Computed values

Formula  Space group  Functional  Remark  Result
rhombohedral SrCaNCl  R3m  HSE12s  -  computed bandgap energy 3.22 eV
CdZn4Te5  P3m1  r2SCAN meta-GGA  -  cell volume per atom 29.9 Å³/atom
tetragonal WPt3Cu2  P4/mmm  DFT (PBEsol)  without LO-TO splitting  top zone-centre optical mode 233 1/cm
cubic In2MnCuF6  Fm-3m  r2SCAN meta-GGA  doubtful  density of states within about 0.2 eV of the Fermi energy 0.225 states/eV per atom; spin polarization near E_F 100 %; largest on-site spin moment 4.135 μ_B